First-principles data

crystal	symmetry	system	theory	remark	result
tetragonal Cr3Pt4	I4/mmm	-	LAK	-	electronic DOS in a window of about ±0.2 eV centered on the Fermi energy 1.028 states/eV per atom
hexagonal CaAu2Al	P63/mmc	on the lattice of CaCu2Al	PBEsol+D3(BJ)	-	electronic DOS in a window of about ±0.2 eV centered on the Fermi energy 0.403 states/eV per atom
orthorhombic lutetium monogermanide (LuGe)	Cmcm	-	MS-PBEl	-	electronic DOS in a window of about ±0.2 eV centered on the Fermi energy 0.424 states/eV per atom; avg. Fermi velocity vF 5.462 10⁵ m/s
monoclinic BaCa3Sn2Sb4	C2	at 4 GPa	r²SCAN	-	electronic DOS in a window of about ±0.2 eV centered on the Fermi energy 0.329 states/eV per atom
tetragonal HfPd2In	P4/mmm	-1.5% uniaxial strain along [100]	MS-PBEl	-	electronic DOS in a window of about ±0.2 eV centered on the Fermi energy 0.471 states/eV per atom; avg. Fermi velocity vF 4.505 10⁵ m/s; E_strain 0.993 meV atom⁻¹; tension-positive uniaxial stress -1.015 GPa
V6GePb	Pm-3	at 6 GPa	DFT-LDA	-	electronic DOS in a window of about ±0.2 eV centered on the Fermi energy 1.536 states/eV per atom
orthorhombic PdSn4	Ccce	+1% biaxial strain in the (001) plane	TPSS	doubtful	electronic DOS in a window of about ±0.2 eV centered on the Fermi energy 0.407 states/eV per atom
monoclinic HfTa4Fe	C2/m	-	rMS-RPBEl	-	electronic DOS in a window of about ±0.2 eV centered on the Fermi energy 1.034 states/eV per atom; spin polarization near the Fermi level 1.47 %; highest spin moment of any atom 1.280 μ_B